crystal  symmetry  case  experiment  method  remark  ΔE$_f$ [eV atom⁻¹]
SrLu$_2$H$_8$  P4/mmm  -  -  LDA  doubtful: it includes the strain energy of another functional's geometry  -0.5
Ta$_2$Rh$_2$Cu$_2$Ni$_3$Pt$_3$  R3m  1 + 1 superlattice  -  OFR2  doubtful: it includes the strain energy of another functional's geometry  -0.1
Zr$_2$PtCo$_3$Si$_4$  P$\bar{4}$m2  -  -  SCAN  doubtful: it includes the strain energy of another functional's geometry  -0.9
NbS$_2$H  -  freestanding sheet  -  rev-vdW-DF2  -  -0.9
MnPdAl$_2$  P4/mmm  -  -  BEEF-vdW  -  -0.6
Hg$_5$ZnSeSTe$_4$  P3m1  2 + 2 superlattice  -  r2SCAN  -  -0.3
Mo$_6$MgCd  Pm$\bar{3}$  1 + 1 superlattice  -  PBEsol  -  0.3
NiSnBiSb  Pm  1 + 1 superlattice  -  r2SCAN  -  0.2
CsKRbAu3As2  R3m  1 + 1 superlattice  -  OFR2  doubtful: it includes the strain energy of another functional's geometry  -0.5
SrCaO$_2$  R$\bar{3}$m  2 + 2 superlattice  -  HSE06  -  -2.9
ZrTaV$_2$Ge$_2$  P4mm  -  -  PBEsol  -  -0.6
Ag$_2$ZnCdInGa  Pm  2 + 2 superlattice  -  r2SCAN  doubtful: the cells may differ in a second way, such as a distortion that only some of them made, so their differences needn't come from the stated change  0.0
Ru$_2$CuAl$_2$  I4mm  -  -  r2SCAN  -  -0.4
Ta$_3$Nb$_3$Te$_2$  R32  1 + 1 superlattice  -  N12  -  -0.2
Hf$_4$Zr$_3$Ti$_3$Rh$_2$  R$\bar{3}$m  2 + 2 superlattice  -  r2SCAN  -  -0.3
CsSbS$_2$  R3m  -  -  r2SCAN  -  -0.8
AgAsS  Pnma  -  -  PET-OMAD-S (machine-learned potential)  -  -0.1
Ca2MgBeSb2H2  P3m1  2 + 2 superlattice  -  r2SCAN  -  -0.6
HfTiSe3  P21/m  -  -  SevenNet-l3i5 (machine-learned potential)  -  -1.2
Ca2LiCdGa6  P-4m2  1 + 1 superlattice  -  r2SCAN  -  -0.4
CaSeO4  I41/a  -  CaSeO4 (phase not stated): formation enthalpy = -265.25 kcal/mol (298 K)  HSE06  -  -1.7
Cs$_2$BaSrSb$_2$  Pccm  1 + 1 superlattice  -  r2SCAN  -  -1.0
Cu$_4$SnGeS$_2$Te$_4$  Pmm2  1 + 1 superlattice  -  PBEsol  -  -0.1
HfZrCoNi  Amm2  -  -  HSE06  doubtful: it includes the strain energy of another functional's geometry  -0.3
Zr$_3$GaC  Cmcm  -  -  PBEsol  -  -0.7
Rb2SrCaP2  P-4m2  -  -  LDA  doubtful: it includes the strain energy of another functional's geometry  -0.8
Cu₂AlInBr₈  C2  superlattice, 2/2 stacking  -  revTPSS  doubtful: it includes the strain energy of another functional's geometry  -0.8
TaVNi$_6$  P2$_1$/m  2 + 2 superlattice  -  PET-OMat-S (machine-learned potential)  -  -0.3
TaNbB$_4$  P6/mmm  2 + 2 superlattice  -  PET-OMAD-S (machine-learned potential)  -  -0.8
Hf$_2$Nb$_2$C$_2$SeS  P3m1  2 + 2 superlattice  -  PET-OMAD-S (machine-learned potential)  -  -1.1
PdPtNi$_2$Ge$_2$  P2$_1$/m  2 + 2 superlattice  -  PBEsol  -  -0.5
CsRbAgCuTe$_2$  P3m1  1 + 1 superlattice  -  PET-MAD-S 1.6 (machine-learned potential)  -  -0.7